- Hg3 S1 Se1 Te2 Zn1 [No. 156], (3,3) superlattice: GGA-PBEsol calculated energy gap 0.00 eV
- As2 Ca1 Cd2 Mg1 Sb2 Sr2 [No. 8]: HLE16 calculated energy gap 1.06 eV